Q: What does AM05 give for the neutral V_{Pu} defect in Al₂Pu [Fd3̄m] (24 atoms per supercell)?
A: The calculated energy of the lowest unoccupied state relative to the highest occupied state is 0.000 eV.

Q: What does rVV10 give for In₄Se₃S [R3m]?
A: The calculated energy of the lowest unoccupied state relative to the highest occupied state is 0.127 eV.